First-principles data

ZrRuAuZn in Pmmm, no. 47 | r2SCAN+rVV10 | volume: 16 Å3/atom